Simulation summary

## titanium tin oxide (TiSn<sub>2</sub>O<sub>4</sub>) (#135), (110) face
r²SCAN results
ΔE_H* (anion site): 0.26 eV

## intermetallic LiLaAl (#74)
r²SCAN results
average formation energy E<sub>f</sub> for a vacancy set: 1.36 eV

## stannite-type Cu<sub>2</sub>HgGeTe<sub>4</sub>
r²SCAN results
volume: 28.6 Å³/atom

## palladium gallium phosphide (Pd<sub>5</sub>GaP) (#123), (112) face
r²SCAN results
work function φ: 4.81 eV

## Cd<sub>2</sub>Zn<sub>2</sub>Te<sub>3</sub>Se(30-1) surface (#5)
r²SCAN results
surface formation energy: 0.30 J/m2

## SrCa<sub>6</sub>O(PO<sub>4</sub>)<sub>4</sub>(11-20) surface (#166)
r²SCAN results
E<sub>vac</sub> − E<sub>VBM</sub>: 3.84 eV

## hafnium titanium phosphide (HfTi<sub>3</sub>P<sub>2</sub>) (#107)
r²SCAN results
net magnetization: 0.00 μ_B/atom

## intermetallic FeIrAl<sub>2</sub> (#123)
r²SCAN results
largest atom-resolved magnetic moment: 2.24 μ_B
saturation magnetization: 0.00 T
Fermi-level spin polarization magnitude: 0.00 %
FM stabilisation energy against the most favourable competing order: -31 meV per magnetic atom

## Ti7Sn4 (R-3m)
r²SCAN results
bulk modulus B<sub>0</sub>: 104 GPa

## Ba<sub>3</sub>WO<sub>6</sub> (tribarium tungstate) (#225)
HSE06 results
computed band-gap energy: 4.09 eV

## indium tin selenide (In<sub>4</sub>SnSe<sub>8</sub>) (#160), start: HSE06
GW (G₀W₀@HSE06) results
computed band-gap energy: 0.79 eV

## intermetallic U<sub>2</sub>PtAl<sub>3</sub> (#194)
r²SCAN results
net magnetization: 0.72 μ_B/atom